H-terminated Si(100)-(2×1) (one H per dimer atom), Cu atom (in C5HCuF6O2; bonded to 2 O, and to 3 Si of the surface) of the adsorbed product of the step Si-H* + Cu(hfac)2 → Si-Cu(hfac)* + Hhfac, coverage 0.85 per nm² | r2SCAN ΔSCF on r2SCAN+rVV10 geometries (remark: not checked against measurements; the product may have lower forms; less sure for a transition metal in a compound) | core-level Cu 2p3/2 binding-energy shift (relative to Cu bonded to 2 O and 2 C in gaseous Cu(hfac)(vtms)): -2.10 eV | initial-state part of the Cu 2p3/2 shift (relative to Cu bonded to 2 O and 2 C in gaseous Cu(hfac)(vtms)): 0.06 eV | final-state (screening) part of the Cu 2p3/2 shift (relative to Cu bonded to 2 O and 2 C in gaseous Cu(hfac)(vtms)): -2.16 eV
α-quartz SiO2 (P3_221), sulfur–vacancy defect pair (S_O–v_O), in its lowest form at each charge | DD-r2SCAN (remark: not checked against measurements) | relaxation volume in charge state 0: 11.2 Å³ | biaxial strain coefficient of the formation energy, (001) plane, tensile strain positive, charge state q = 0: -49 meV/% | rate of change of the formation energy with uniaxial-stress tensile strain along [100], q = 0, lowest value over orientations: -63 meV/% | highest slope of formation energy vs. tensile strain among defect orientations, uniaxial stress along [100], charge 0: 17 meV/%
aluminum nitride (AlN) (P6_3mc), ordered alloy with Te substituting for 1 of 8 N atoms, wurtzite structure, neutral Al8N7Te cell of symmetry P3m1, in tension along [0001], other stresses relaxed | DFT (r2SCAN) | transverse strain ε⊥ orthogonal to [2-1-10] and the load under an applied tensile strain of 1%: -0.2 % | transverse strain ε⊥ orthogonal to [2-1-10] and the load under an applied tensile strain of 2.5%: -0.4 % | transverse strain ε⊥ orthogonal to [2-1-10] and the load under an applied tensile strain of 5%: -0.8 % | transverse strain ε⊥ orthogonal to [2-1-10] and the load under an applied tensile strain of 6.2%: -0.9 % | transverse strain ε⊥ orthogonal to [2-1-10] and the load under an applied tensile strain of 7.5%: -1.1 % | transverse strain ε⊥ orthogonal to [2-1-10] and the load under an applied tensile strain of 8.8%: -1.2 %
bixbyite In2O3, interstitial phosphorus atom (P_i), charge +5 | hybrid DFT (HSE06) (remark: rough, as an atom is too loosely held to be harmonic) | bond-stretching force constant k between P and its nearest O neighbor: 33.8 eV/Å² | k_stretch(P–O) for the 2nd–4th closest O atoms to P: 30.9 eV/Å²
hafnon (HfSiO4), lanthanum–titanium defect pair (La_Hf–Ti_Hf), charge +1, spin 1, about C1 symmetry, nucleus: O with 1 Si at 1.65 Å and 2 Hf at 2.15 to 2.30 Å, 2.23 Å from the atom with the most spin | r2SCAN on HSE06 geometries | CQ(¹⁷O): 3.46 MHz | N↑ − N↓ in the atom's Voronoi cell: 0.300 electrons
amorphous In-Ga-Zn oxide (In:Ga:Zn = 2:1:3), O atom (bonded to 2 In and 1 Zn; 3.26 Å from the defect) at an O vacancy (charge 0; the missing O was bonded to 3 In; nearest metals In at 1.9 Å, In at 2.0 Å, In at 2.6 Å, Ga at 2.7 Å and Ga at 3.2 Å) | HSE06 on r2SCAN geometries (remark: such values missed their lab check; a learned potential made the glass) | C_Q(¹⁷O): 3.29 MHz
Cl-terminated Si0.5Ge0.5(100)-(2×1) (one Cl per dimer atom), N atom (bonded to 2 H and C, and to Si of the surface; donating 2 H bonds to Cl) of intact adsorbed aniline, coverage 0.82 per nm² | HSE06 ΔSCF on r2SCAN+rVV10 geometries (remark: not checked against measurements; one random arrangement of the alloy) | N 1s core-level shift with respect to N bound to 2 H and C in gaseous aniline: 1.00 eV
GaSb (110) surface, no adsorbates, etch step (*Sb)2(*SbH)GaCl → the surface without it + GaCl(g) (GaCl leaving; once the site has reacted with 1 HCl), 1.58 nm² cell | r2SCAN+rVV10 (remark: it's only for a move to another site; the saddle may be that of another motion) | Ga–Sb separation at the saddle point (shortest of 3 bonds broken in the reaction): 2.93 Å | length of the longest of 3 scissile Ga-Sb bonds in the transition-state geometry: 5.09 Å | lower bound on the imaginary-mode wavenumber of the transition state: 85 cm^-1
a free-standing (010) film of 2 cation layers cut from polar orthorhombic (Pca21) HfO2, polar axis c, in-plane lattice relaxed, with areas as cut, bare | LDA on r2SCAN+rVV10 geometries (remark: not checked against measurements; the film left that phase as it relaxed, and what it became depends on the search) | surface excess energy per unit area relative to the parent crystal, averaged over both sides: 1.026 J m⁻² | total energy relative to the bulk m-phase (P21/c): 891.5 meV per cation
additional Br atom in a-Ti35Si22N43, in one cell, at the most stable site, with nearby atoms Ti 2.52, Ti 2.63, Ti 2.69, Ti 2.71 Å away, without zero-point energy | RPBE on rescaled r2SCAN geometries (remark: not checked against measurements; a site's energy may be too low, if the glass itself settled; a most stable site has a host atom moved to another place, and a lower one may have been missed; a learned potential made the glass) | energy change per atom on dissolving from Br2 gas into the most stable site: 0.07 eV
Cl impurity at the Sigma 11 (113) symmetric tilt boundary about [1-10] in fcc Ag, one solute atom per 0.70 nm² | DFT (PBEsol) (remark: the same calculation in r2SCAN missed its lab check) | minimum segregation energy over all sites, relative to a substitutional site in bulk Ag (negative if bound): -0.24 eV
cubic GaAs, nitrogen–silicon defect pair (N_As–Si_Ga), charge 0, spin 1/2, about Cs symmetry, nucleus: Ga with 4 As at 2.45 to 2.48 Å, 7.59 Å from the atom with the most spin, mean of 2 alike | PBEsol on HSE06 geometries (remark: this charge is never the stable one; probably depends on the cell's size; rough, as it's sensitive to the k-mesh; the isotropic part lacks core polarization) | A_iso(⁶⁹Ga): 144 MHz | ⁶⁹Ga anisotropic hyperfine parameter b (A∥ = a + 2b): 2.35 MHz